DFT results

film of orthorhombic SrSn (010) on tetragonal Sr2TiO4 (110) / r2SCAN+rVV10 / shortest distance across: 2.32 Å / interface dipole: -0.83 eV
GdSi–BeTe (110) interface / r2SCAN with HSE06 band edges (remark: this method failed a lab check: a barrier's change between two contacts on one III–V crystal; this method failed a lab check: a barrier's change between two nitrides or other such compounds on Si or Ge; 4f levels left out) / electron barrier: 1.36 eV / hole barrier: 1.05 eV
P42/mnm MoO2(100) on Pnnm RuAs2(010) / r2SCAN+rVV10 with HSE06 band edges (remark: this method failed a lab check: a barrier's change between two metals on one substrate) / electron barrier: -0.03 eV / hole barrier: 1.03 eV
Ti2N on Ge(111) / r2SCAN with HSE06 band edges (remark: this method failed its lab check) / electron barrier: 0.52 eV / hole barrier: 0.14 eV
film of monoclinic TaAs2 (10-1) on tetragonal TaO2 (110) / r2SCAN+rVV10 / shortest distance across: 2.08 Å / contact potential: 1.75 eV
cubic GaSb (110)/cubic MgS (100) interface / r2SCAN+rVV10 with HSE06 band edges / valence offset (film less substrate): 1.31 eV / conduction offset (film less substrate): -1.91 eV
AlP/AlxGa1−xP (x = 0.25) interface (substrate: GaP0.875Sb0.125(001)) / HSE06 + spin-orbit coupling / electron barrier from the first layer into the second: 0.405 eV / hole barrier from the first layer into the second: -0.475 eV / calculated first layer's gap: 2.144 eV / calculated second layer's gap: 2.074 eV
F-43m AlSb(110) on P-4m2 CdZnTe2(100) [zincblende (110)], fit 3 / r2SCAN+rVV10 (remark: this method missed its lab check) / valence offset (film less substrate): 0.24 eV / conduction offset (film less substrate): 0.37 eV
1L-HfSeS/1L-MoSe2 / HSE06 with r2SCAN's spin-orbit shift / calculated lower sheet's gap: 1.795 eV / calculated upper sheet's gap: 1.411 eV
I-42d CuAlS2(103) on I-42d CuGaS2(103), fit 4 / r2SCAN+rVV10 with dielectric-dependent hybrid r2SCAN band edges (remark: not checked against measurements) / valence offset (film less substrate): -0.40 eV / conduction offset (film less substrate): 0.74 eV
tetragonal CuInSe2 (103)/tetragonal CuAlSe2 (103) interface, fit 2 / HSE06 hybrid DFT (remark: not checked against measurements) / valence offset (film less substrate): 0.21 eV / conduction offset (film less substrate): -1.36 eV
ScGe on InAlAs2(001) / r2SCAN with HSE06 band edges (remark: this method failed its lab check) / electron barrier: 0.27 eV / hole barrier: 1.09 eV
I4/mmm Ca4As2O(001) on I41/amd HfSiO4(110) / r2SCAN+rVV10 with HSE06 band edges / valence offset (film less substrate): 5.38 eV / conduction offset (film less substrate): -0.05 eV
Er3Si5–GaSb (100) interface / r2SCAN with HSE06 band edges (remark: this method failed a lab check: a barrier's change between two contacts on one III–V crystal; this method failed a lab check: a barrier's change between two nitrides or other such compounds on Si or Ge; 4f levels left out) / electron barrier: 0.13 eV / hole barrier: 0.40 eV
LaScO3/PbZrO3 interface (substrate: PbZrO3(001)) / a dielectric-dependent hybrid + spin-orbit coupling / hole barrier from the first layer into the second: -0.754 eV / calculated first layer's gap: 6.038 eV / calculated second layer's gap: 3.495 eV
Bi (0001) on top of Ta2Si (101) / r2SCAN+rVV10 / work of separation: 1.26 J/m² / work of adhesion (at most twice the metal's surface energy): 0.62 J/m² / contact angle: 0 degrees / spacing: 2.44 Å
C15 PrMg2 (100)/cubic ZnSe (100) / r2SCAN+rVV10 with HSE06 band edges (remark: this method failed a lab check: a barrier's change between two metals on one substrate; 4f levels left out) / electron barrier: 0.66 eV / hole barrier: 1.68 eV
tetragonal NbP (101)/trigonal MgAl2C2 (0001) / r2SCAN+rVV10 with HSE06 band edges (remark: this method failed a lab check: a barrier's change between two metals on one substrate) / electron barrier: 1.52 eV / hole barrier: 1.01 eV
film of cubic BAs (110) on orthorhombic BaTiO3 (010) / r2SCAN+rVV10 / work of separation: 1.48 J/m² / shortest distance across: 1.43 Å / interface dipole: 1.36 eV
amorphous B1O1.09N0.27 on 4H-SiC / r2SCAN with hybrid band edges (remark: a learned potential made the glass) / hole barrier: 2.266 eV
ZrAg–Si (110) interface / r2SCAN with HSE06 band edges (remark: this method failed its lab check) / electron barrier: 0.26 eV / hole barrier: 0.85 eV
film of cubic YPd3 (100) on hexagonal NbAu2 (11-20) / r2SCAN+rVV10 / work of separation: 3.42 J/m² / shortest distance across: 2.58 Å / contact potential: -0.29 eV
CuTe2Br (2L) / r2SCAN+rVV10 (remark: this method failed a lab check: normal stiffness) / normal stiffness: 57.7 GPa/nm
Nb3Ga–6H-SiC (0001) interface / r2SCAN with HSE06 band edges (remark: this method failed its lab check) / electron barrier: 0.73 eV / hole barrier: 2.18 eV
R-3m Ba2PCl(10-14) on P3121 Te(10-10) / r2SCAN+rVV10 with HSE06 band edges / valence offset (film less substrate): -0.45 eV / conduction offset (film less substrate): 0.95 eV
LaAl0.75In0.25O3/AgTaO3 on LaAl0.75In0.25O3(001) / a dielectric-dependent hybrid + spin-orbit coupling (remark: this method failed a lab check: barrier for electrons) / electron barrier from the first layer into the second: -2.305 eV
Rh (001) on top of SrO (110) / r2SCAN+rVV10 / spacing: 2.29 Å
TiIr3–GaN (0001) interface / r2SCAN meta-GGA / interface energy: 1.25 J/m²
VSi2–6H-SiC (0001) interface / r2SCAN with HSE06 band edges (remark: this method failed its lab check) / electron barrier: 1.12 eV / hole barrier: 1.79 eV
orthorhombic Bi2SiO5 (100)/cubic ZnS (100) interface / r2SCAN+rVV10 with HSE06 band edges / valence offset (film less substrate): -1.56 eV
WB2–ZnO (000-1) interface / r2SCAN meta-GGA / interface energy: 2.04 J/m²
film of monoclinic Ta2O5 (100) on hexagonal MoSe2 (0001) / r2SCAN+rVV10 / work of separation: 0.43 J/m² / shortest distance across: 3.06 Å / interface dipole: 0.33 eV